Computed values

We ran DFT-r2SCAN on Ga4Pt5Sr2 (Fmmm) and found that its avg. Bader vol. (Sr) is 18.4 Å³, its avg. Bader vol. (Pt) is 24.0 Å³ and its avg. Bader vol. (Ga) is 14.8 Å³.

We ran DFT-r2SCAN on AlY3Zn3 (C2/m) and found that its D(EF) is 0.84 per eV per atom.

We ran r²SCAN+rVV10 on Br4Cs2I2Np (I4/mmm) and found that its electron density-of-states effective mass is 6.1 m_0, its effective density of states in the conduction band at room temperature is 3.8e+20 cm^-3, its ΔE to next CB (same spin) is 0.00 eV, its exchange splitting between the conduction band minima of the two spin channels is 0.70 eV, its effective mass of holes is 3.0 m_0 and its mh* (DOS) is 4.2 m_0.

We ran r²SCAN+rVV10 on AgNpRbS3 (Cmcm) and found that its Np magnetic moment is 2.99 μ_B.

When Ag2ZnGa3 (C2/m) is calculated with DFT-r2SCAN, the bulk modulus K is 81 GPa.

When CrHf2Pd (P4/mmm) is calculated with DFT-r2SCAN, the Re(ε) at 633 nm is -1.5 and the imaginary part of the relative permittivity at 633 nm is 21.

We ran DFT-r2SCAN on Pt3Rb (Pmmn) and found that its optical reflectivity R at 450 nm is 55 %, its optical reflectivity R at 550 nm is 56 %, its optical reflectivity R at 633 nm is 56 % and its optical reflectivity R at 650 nm is 56 %.

When FeGaHf (Amm2) is calculated with DFT-r2SCAN, the formation energy from the elements is -0.4 eV atom⁻¹.

We ran DFT-r2SCAN on MgScSi (I4/mmm) and found that its ratio of absorption cross-section to particle volume for a small sphere suspended in water at wavelengths of 400 to 700 nm is 14 μm²/μm³ and its ratio of absorption cross-section to particle volume for a small sphere suspended in water at wavelengths of 700 to 1350 nm is 6.2 μm²/μm³.

We ran DFT-r2SCAN on Al4Cu3Pd (P4/mmm) and found that its Pd 4d electron count per atom (filled states) is 9.4, its occupied Pd 4d band centre relative to EF is -4.51 eV, its Cu 3d electron count per atom (filled states) is 9.7, its occupied Cu 3d band centre relative to EF is -4.47 eV, its Al 3p electron count per atom (filled states) is 2.5 and its occupied Al 3p band centre relative to EF is -4.74 eV.

We ran DFT-r2SCAN on Al2C2TaZr3 (P3m1) and found that its dNN(Ta–C) is 2.20 Å, its dNN(Zr–C) is 2.27 Å, its dNN(Ta–Al) is 2.89 Å and its dNN(Zr–Al) is 3.02 Å.

We ran r²SCAN+rVV10 on Rb3LiU3Se8 (R-3m) and found that its dNN(U–Se) is 2.82 Å, its dNN(Li–Se) is 2.92 Å and its dNN(Rb–Se) is 3.38 Å.

We ran r²SCAN+rVV10 on AcMgRbSe3 (P21/m) and found that its average Rb Bader charge is 0.82 e, its average Mg Bader charge is 1.63 e, its average Ac Bader charge is 2.00 e and its average Se Bader charge is -1.49 e.

We ran r²SCAN+rVV10 on Bi4GaSr4 (P42/nmc) and found that its optical reflectivity R at 450 nm is 37 %, its optical reflectivity R at 550 nm is 36 %, its optical reflectivity R at 633 nm is 33 % and its optical reflectivity R at 650 nm is 32 %.

When Sc2NiZn16 (R3m) is calculated with DFT-r2SCAN, the ratio of absorption cross-section to particle volume for a small sphere suspended in water at wavelengths of 400 to 700 nm is 12 μm²/μm³ and the ratio of absorption cross-section to particle volume for a small sphere suspended in water at wavelengths of 700 to 1350 nm is 5.1 μm²/μm³.

When Mo2Pd4Pt3 (P-1) is calculated with DFT-r2SCAN, the calculated bandgap energy is 0.0 eV.